First-principles data

DFT (LDA) run on PtSnTe (Pca21, no. 29), (100) slab, film 13.0 angstroms in thickness finished: electronic density of states near the Fermi level (within about 0.2 eV) = 0.408 states/eV per atom
DFT-PBEsol run on La3FeGa3Ge2 (P-62m, no. 189) finished: electronic density of states near the Fermi level (within about 0.2 eV) = 0.539 states/eV per atom, modulus of rigidity (Hill average) = 44.38 GPa, Young's modulus (Voigt–Reuss–Hill average) = 111.9 GPa, elastic stiffness c11 = 109.1 GPa, elastic stiffness c12 = 49.06 GPa, elastic stiffness c13 = 60.62 GPa
DFT-HSE06 run on FeCuO (P4/nmm, no. 129), two-dimensional (2D) nanosheet, 1-layer-thick film (remark: not the ground state) finished: electronic density of states near the Fermi level (within about 0.2 eV) = 0.247 states/eV per atom, spin polarization P close to the Fermi level = -41.46 %, maximum site-projected spin moment = 3.744 Bohr magnetons
GAM run on Ni3InAl2 (P4/mmm), (101) surface, 11.1 Å film finished: electronic density of states near the Fermi level (within about 0.2 eV) = 0.497 states/eV per atom
DFT-PBEsol run on Nb5Te4 (I4/m, no. 87), (101) slab, film 3.4 angstroms in thickness finished: electronic density of states near the Fermi level (within about 0.2 eV) = 0.605 states/eV per atom
r2SCAN+rVV10 run on RhCoP (P4/nmm, no. 129), (100) slab, film 14.0 angstroms in thickness finished: electronic density of states near the Fermi level (within about 0.2 eV) = 0.835 states/eV per atom
HISS run on Mn4Fe2PtNi3 (P4mm, no. 99), (110) slab, film 6.0 angstroms in thickness finished: electronic density of states near the Fermi level (within about 0.2 eV) = 0.235 states/eV per atom, spin polarization P close to the Fermi level = -18.87 %, maximum site-projected spin moment = 4.249 Bohr magnetons
DFT-HSE06 run on Mg2CuAl, film, in (0001) orientation,, thickness ≈ 13 Å, indices referred to the ordered cell, Cd substituted for the outermost Mg finished: electronic density of states near the Fermi level (within about 0.2 eV) = 0.297 states/eV per atom
r2SCAN+SOC run on Ti4Ta4W3 (C2/m, no. 12), (100) slab, film 14.4 angstroms in thickness finished: electronic density of states near the Fermi level (within about 0.2 eV) = 1.187 states/eV per atom
DFT-PBEsol run on Ti5In4, (110) film, about 7 Å thick, with Sn for the outermost In finished: electronic density of states near the Fermi level (within about 0.2 eV) = 1.194 states/eV per atom
DFT-HSE06 run on Mg2YPd4Al (R-3m, no. 166), (10-10) slab, film 6.5 angstroms in thickness (remark: doubtful) finished: electronic density of states near the Fermi level (within about 0.2 eV) = 0.301 states/eV per atom
DFT-r2SCAN run on BaAgAlH6 (F-43m, no. 216) finished: electronic density of states near the Fermi level (within about 0.2 eV) = 0.031 states/eV per atom
r2SCAN+rVV10 run on MgScIrNi (F-43m, no. 216), (110) slab, film 11.0 angstroms in thickness finished: electronic density of states near the Fermi level (within about 0.2 eV) = 0.476 states/eV per atom
DFT-r2SCAN run on Pt8Ni (I4/mmm, no. 139), (100) slab, film 16.5 angstroms in thickness finished: electronic density of states near the Fermi level (within about 0.2 eV) = 1.238 states/eV per atom, spin polarization P close to the Fermi level = -16.17 %, maximum site-projected spin moment = 1.212 Bohr magnetons
HSE03 run on VNiGa (P-6m2), (11-20) surface, 6.1 Å film finished: electronic density of states near the Fermi level (within about 0.2 eV) = 0.867 states/eV per atom
DFT-HSE06 run on CaLaYAg (P4mm, no. 99), (110) slab, film 5.1 angstroms in thickness finished: electronic density of states near the Fermi level (within about 0.2 eV) = 0.759 states/eV per atom
DFT-r2SCAN run on Rh4Ni (Immm, no. 71), (001) slab, film 19.7 angstroms in thickness finished: electronic density of states near the Fermi level (within about 0.2 eV) = 1.700 states/eV per atom
BEEF-vdW run on Rh4PtAl5 (P4/mmm), (110) surface, 8.3 Å film finished: electronic density of states near the Fermi level (within about 0.2 eV) = 0.462 states/eV per atom
r2SCAN+D3(BJ) run on Ca2Mg3Y (P4/mmm, no. 123) finished: electronic density of states near the Fermi level (within about 0.2 eV) = 0.918 states/eV per atom
PBEsol+SOC run on IrCo3Ni2 (P3m1, no. 156), (11-20) slab, film 3.8 angstroms in thickness finished: electronic density of states near the Fermi level (within about 0.2 eV) = 1.546 states/eV per atom, maximum site-projected spin moment = 1.917 Bohr magnetons, maximum absolute local orbital moment = 0.099 Bohr magnetons
HSEsol run on Nb2Co3Al (P63/mmc, no. 194), (10-10) slab, film 12.6 angstroms in thickness finished: electronic density of states near the Fermi level (within about 0.2 eV) = 0.688 states/eV per atom
r2SCAN+rVV10 run on Sc3AgIn2 (P-3m1, no. 164), (10-10) slab, film 8.5 angstroms in thickness finished: electronic density of states near the Fermi level (within about 0.2 eV) = 0.921 states/eV per atom
optPBE-vdW run on TaAu5 (C2/m, no. 12), (110) slab, film 11.1 angstroms in thickness finished: electronic density of states near the Fermi level (within about 0.2 eV) = 0.505 states/eV per atom
DFT-PBEsol run on YCu4 (I4/mmm, no. 139), (001) slab, film 6.7 angstroms in thickness finished: electronic density of states near the Fermi level (within about 0.2 eV) = 0.428 states/eV per atom